First-principles data

* CH3CH2OH adsorbed on the Rh (111) facet: rev-vdW-DF2 shortest bond from adsorbate O to surface Rh 2.25 Å, longest C-H bond length within the adsorbate 1.11 Å, C-C bond length within the adsorbate 1.51 Å, C-O bond length within the adsorbate 1.46 Å, O-H bond length within the adsorbate 0.98 Å